{"compound": "one Ca atom on free-standing monolayer h-BN with a four-atom hole (one N and its three neighbours)", "method": "RPBE on r2SCAN+rVV10 geometries", "remark": "the same calculation in r2SCAN+rVV10 missed its lab check", "binding energy (at its deepest site, against the free atom, positive if bound) [eV]": 7.06, "energy relative to an adatom on the pristine sheet (at its deepest site) [eV]": -7.16}
{"compound": "Si-terminated fluorite NiSi2(111) with a flat, clean surface", "system": "termination with the outermost layer 1.55 Å above the (Si) layer beneath it, primitive surface unit cell", "method": "r2SCAN", "remark": "not checked against measurements", "fraction of electrons reflected into another band": 0.24}
{"compound": "alpha-Si3N4", "space_group": "P31c", "system": "interstitial Mg", "method": "r2SCAN with HSE06 band edges", "remark": "a further charge may be stable; a lower state may be missing", "highest stable charge [e]": 2, "lowest stable charge [e]": 0.00}
{"compound": "N impurity in a Σ3 [1-10](112) symmetric tilt boundary of FCC Rh", "system": "interstitial site, solute coverage 2.83 atoms/nm²", "method": "r2SCAN", "remark": "the solute changed the boundary's structure", "shortest N-Rh distance [Å]": 1.98, "Bader charge of the N solute [e]": -0.85, "expansion normal to the boundary, relative to the clean one [Å]": 0.18}
{"compound": "polar orthorhombic ZrO2 (space group 29) with cation-site Be at 3.12% and compensating O vacancies on 1.56% of the O sublattice", "system": "(001) film, ε_xx = ε_yy = +2%, single SQS cell (Zr31BeO63)", "method": "r2SCAN+rVV10", "volume per cation site [Å³]": 34.92, "mean polar displacement of the anions from their fluorite sites [Å]": 0.235, "mean in-plane stress (positive if tensile) [GPa]": 7.4}
{"compound": "reaction Ru(CH3)Cp(CO)2(g) + 6 HCOOH(g) → Ru(s) + 14 CO(g) + 10 H2(g)", "method": "optB88-vdW//rev-vdW-DF2", "remark": "this method missed its lab check, putting depositions too far uphill", "electronic reaction energy [eV]": 15.10, "reaction free energy with each gas at 1 bar (200 °C) [eV]": 1.23, "reaction free energy with each gas at 1 bar (300 °C) [eV]": -1.11, "reaction free energy with each gas at 1 bar (400 °C) [eV]": -3.45}
{"compound": "wurtzite Al0.67Sc0.33N(0001) thin-film capacitor with its top and bottom Au(111) electrodes shorted together", "system": "t_FE = 8 cation layers, ordered alloy (minority-cation zigzag chains), Au (fcc) strained to the FE, abrupt interfaces, single domain", "method": "r2SCAN+rVV10", "remark": "not checked against measurements; an electrode reconstructed", "out-of-plane zero-field polarization of the structure in the film's middle (counted from the layered hexagonal structure) [μC/cm²]": 100.6, "electric displacement field in the film's middle [μC/cm²]": 98.5, "out-of-plane strain in the film's middle (relative to the bulk at the same in-plane lattice) [%]": -0.6}
{"compound": "gaseous C2H3Cl", "system": "name: chloroethylene", "method": "ωB97M-V//ωB97X-D3(BJ)", "remark": "not checked against measurements; spin-contaminated; not a one-electron transition, so may not be a spectrum's first strong band; the ion is at best metastable", "anion vertical detachment energy (the anion is in loosely held pieces) [eV]": 3.84}
{"compound": "HfN", "space_group": "Fm-3m", "system": "oxygen atoms randomly occupying nitrogen lattice sites, c = 12.0/100 per lattice site, or 24% relative to N sites only, static ions, directional average", "method": "r2SCAN + Kubo-Greenwood on PBEsol geometries", "remark": "not checked against measurements", "residual resistivity [μΩ cm]": 25.5, "residual resistivity per defect concentration [μΩ cm per % of sites]": 2.1}
{"compound": "a-SiO2 (4.1 OH/nm²)", "system": "full inhibitor layer of (3-aminopropyl)triethoxysilane (bound by APTES + H* → SiC7H18NO2* + C2H6O), A = 1.45 nm², θ = 1.4 molecules nm⁻²", "method": "r2SCAN+rVV10", "remark": "one patch of a glass that a learned potential made; the slab has a lower form", "diameter of the widest opening once the most weakly held molecule is removed [Å]": 7.3, "fraction of the surface covered by the molecules' van der Waals spheres": 0.75, "diameter of the widest opening [Å]": 3.0, "mean height of the molecules' top atoms above the surface [Å]": 4.1}
{"compound": "TaNCl4 adsorbed on N-terminated ε-TaN(10-11)", "method": "RPBE//rev-vdW-DF2", "remark": "the same calculation in rev-vdW-DF2 missed its lab check; some starts fell apart, so it may be short-lived", "formation energy (against Ta(s), HCl(g), NH3(g) and H2(g)) [eV]": -5.43}
{"compound": "the gas-phase dissociative electron attachment e⁻ + GaBr2I → GaBr2⁻ + I", "method": "B2GP-PLYP-D3(BJ)//ωB97X-D3(BJ)", "remark": "not checked against measurements", "thermochemical threshold energy at 0 K [eV]": -0.19}
{"compound": "gas-phase ion-pair dissociation e⁻ + GeO2 → GeO⁺ + O⁻ + e⁻", "method": "ωB97M-V//ωB97X-D3(BJ)", "remark": "not checked against measurements; unsure, as CCSD(T) disagrees", "thermochemical threshold energy at 0 K [eV]": 12.02}
{"compound": "Br substituting for one Si atom in the top layer of the Co/Si-terminated CoSi(100) surface", "system": "relaxed Br position: off-site", "method": "r2SCAN+rVV10 on rescaled rev-vdW-DF2 geometries", "remark": "the same calculation in rev-vdW-DF2 missed its lab check on pure metals; the slab may have a lower magnetic state; the clean slab may be magnetic", "substitution energy (Br taken from gaseous HBr minus ½ H2, Si returned to solid Si) [eV]": 0.12}
{"compound": "surface reaction COOH(a) → CO(a) + OH(a) on (Sc,Si)-terminated ScSi(010) in the c < a < b axis convention", "method": "harmonic transition-state theory on optB88-vdW//rev-vdW-DF2", "remark": "the same calculation in rev-vdW-DF2 missed its lab check on barriers; the program warned about an electronic state; the saddle is mainly another motion than the bond's breaking", "log10 of the forward rate constant in s⁻¹ (200 °C)": 9.7, "log10 of the forward rate constant in s⁻¹ (300 °C)": 10.3, "log10 of the forward rate constant in s⁻¹ (400 °C)": 10.7, "log10 of the backward rate constant in s⁻¹ (300 °C, per site at unit coverages)": -2.3}
{"compound": "gas-phase dissociative electron attachment e⁻ + Te(SiMe3)F → Te(SiMe3)⁻ + F", "method": "B2GP-PLYP-D3(BJ)//ωB97X-D3(BJ)", "remark": "not checked against measurements", "thermochemical threshold energy at 0 K [eV]": 1.23}